Calculated properties

| crystal | case | theory | remark | O 1s BE shift (initial state only) vs. mean O BE of the defect-free film [eV] | initial-state O 1s core-level binding energy shift relative to the same atom in the defect-free structure [eV] |
|---|---|---|---|---|---|
| non-crystalline In-Zn oxide of metal composition In:Zn = 1:2 | O atom (bonded to 2 In and 2 Zn; 3.58 Å from the defect) at an O vacancy holding one H (charge +1; as H on metal; the missing O was bonded to 1 In and 3 Zn; nearest metals Zn at 1.9 Å, Zn at 2.0 Å, In at 2.3 Å, Zn at 2.6 Å and Zn at 3.4 Å) | DFT-r2SCAN | not checked against measurements; a learned potential made the glass; without the cell's charged background, about 0.2 eV higher per unit of positive charge; with the core hole its sign may differ | 0.62 | 0.00 |